Simulation summary

TiO2 in I4/m, tetragonal | DD-PBE0 | calculated width of the largest electronic gap close to E_F 3.235 eV | calculated HOMO-LUMO gap 3.235 eV [observed: TiO2 (phase not stated): band gap = 3.1 eV (approximate)]
RuWO4 in Cmmm, orthorhombic, neutral antisite Ru on the W sublattice, 24-atom cell, chemical potentials of the pure elements | DFT-LDA (remark: doubtful: it includes the strain energy of another functional's geometry) | ΔE_f 2.72 eV
AuKS3(0 0 1) in C2/c, monoclinic, film thickness 3.4 Å | DFT (PBEsol) | surface formation energy 0.12 J m-2
InRuZr, (010) film, ~12 Å thick ({001} of the parent tetragonal lattice) | DFT (PBEsol) | WF 3.96 eV
Zn5YMg7 in Cm, monoclinic, neutral antisite Zn on the Mg sublattice (next to 7 Mg, 1 Y and 6 Zn), 26-atom cell, chemical potentials of the pure elements | r2SCAN-L (remark: doubtful: it includes the strain energy of another functional's geometry) | ΔE_f 0.18 eV
SnTiBa2O6 in Fm-3m, cubic, neutral native Sn interstitial, cell size N_atoms = 30 | DFT (PBEsol) | calculated width of the largest electronic gap close to E_F 0.819 eV | calculated HOMO-LUMO gap 0.819 eV
ThAsS(1 0 1) in P4/nmm, tetragonal, film thickness 7.2 Å | r2SCAN meta-GGA | ⟨d_NN⟩ 2.812 angstrom | separation of the film's two opposite outermost atomic planes 6.043 angstrom | closest atom–atom distance 2.718 angstrom
Co2NiAl3 in P3m1, (11-20) surface, 4.0 Å film | r2SCAN meta-GGA | calculated energy gap 0.00 eV